Computed values

Q: What does DFT (PBEsol) give for SrAs2 [P21/m, no. 11]?
A: The Sr-site bond length averaged over the 9 nearest neighbours is 3.214 Å.